Relaxed structures from a DFT study of these cases:
- perovskite PbTiO3 with 4 Zr for Ti in 8 formula units; one quasi-random cell, stress-free
- perovskite PbZrO3; stress-free

They can include metastable forms, forms that only their symmetry keeps from distorting, and reference structures, such as a clean host or a free molecule. Many lattices were held, and may come from another functional. Learned potentials proposed many of the starting structures, and made any amorphous part.

A crystal, started in the perovskite structure (Pb2TiZrO6), relaxed in PBEsol with the lattice free:
{"group": "Cc", "cell": {"a": 11.588, "b": 11.473, "c": 8.03, "beta": 90.51}, "sites": [["O", "4a", 0.1054, 0.3894, 0.7301], ["O", "4a", 0.1095, 0.1202, 0.2503], ["O", "4a", 0.116, 0.3665, 0.2877], ["O", "4a", 0.1239, 0.1191, 0.7654], ["O", "4a", 0.2283, 0.4698, 0.0027], ["O", "4a", 0.2384, 0.007, 0.5065], ["O", "4a", 0.3549, 0.1304, 0.2493], ["O", "4a", 0.3623, 0.3596, 0.7351], ["O", "4a", 0.367, 0.1161, 0.7647], ["O", "4a", 0.3702, 0.3733, 0.2904], ["O", "4a", 0.4782, 0.2646, 0.9952], ["O", "4a", 0.4935, 0.2316, 0.5134], ["Pb", "4a", 0.0165, 0.4974, 0.4852], ["Pb", "4a", 0.0302, 0.0024, 0.4854], ["Pb", "4a", 0.2727, 0.2426, 0.9784], ["Pb", "4a", 0.2739, 0.2426, 0.4927], ["Ti", "4a", 0.012, 0.2459, 0.2479], ["Ti", "4a", 0.2597, 0.0017, 0.7402], ["Zr", "4a", 0.0033, 0.2476, 0.7487], ["Zr", "4a", 0.2542, 0.4979, 0.7496]]}

A crystal, started in the perovskite structure (Pb2TiZrO6), relaxed in r2SCAN+rVV10 with the lattice free:
{"group": "Cc", "cell": {"a": 11.628, "b": 11.508, "c": 8.025, "beta": 90.4}, "sites": [["O", "4a", 0.1077, 0.3873, 0.7284], ["O", "4a", 0.1106, 0.1221, 0.2513], ["O", "4a", 0.1132, 0.3688, 0.2841], ["O", "4a", 0.1217, 0.1171, 0.7629], ["O", "4a", 0.2278, 0.4716, 0.0017], ["O", "4a", 0.2372, 0.0057, 0.5059], ["O", "4a", 0.3564, 0.128, 0.2491], ["O", "4a", 0.3638, 0.3608, 0.7353], ["O", "4a", 0.3642, 0.1178, 0.7627], ["O", "4a", 0.3676, 0.3702, 0.2847], ["O", "4a", 0.4775, 0.2623, 0.9946], ["O", "4a", 0.4924, 0.2331, 0.5129], ["Pb", "4a", 0.0179, 0.4964, 0.4886], ["Pb", "4a", 0.0316, 0.0025, 0.4882], ["Pb", "4a", 0.2738, 0.2429, 0.9823], ["Pb", "4a", 0.2754, 0.2424, 0.4955], ["Ti", "4a", 0.0122, 0.246, 0.2489], ["Ti", "4a", 0.2599, 0.0016, 0.7425], ["Zr", "4a", 0.0041, 0.2477, 0.7498], ["Zr", "4a", 0.2551, 0.4979, 0.7494]]}

A crystal, started in the perovskite structure (Pb2TiZrO6), relaxed in LDA with the lattice free:
{"group": "Cc", "cell": {"a": 11.43, "b": 11.372, "c": 7.965, "beta": 90.36}, "sites": [["O", "4a", 0.1042, 0.3912, 0.727], ["O", "4a", 0.1097, 0.1191, 0.2504], ["O", "4a", 0.1188, 0.3651, 0.293], ["O", "4a", 0.1259, 0.1192, 0.765], ["O", "4a", 0.2287, 0.4653, 0.0028], ["O", "4a", 0.2398, 0.0068, 0.5055], ["O", "4a", 0.3538, 0.1327, 0.2491], ["O", "4a", 0.3625, 0.3582, 0.7319], ["O", "4a", 0.3702, 0.1153, 0.7647], ["O", "4a", 0.3723, 0.375, 0.2972], ["O", "4a", 0.4774, 0.2671, 0.9952], ["O", "4a", 0.4971, 0.2296, 0.5133], ["Pb", "4a", 0.014, 0.4982, 0.4846], ["Pb", "4a", 0.0285, 0.0026, 0.4855], ["Pb", "4a", 0.2697, 0.2429, 0.4901], ["Pb", "4a", 0.2704, 0.2416, 0.9791], ["Ti", "4a", 0.0109, 0.2461, 0.2472], ["Ti", "4a", 0.2594, 0.002, 0.7398], ["Zr", "4a", 0.003, 0.2476, 0.7484], ["Zr", "4a", 0.254, 0.4978, 0.7492]]}
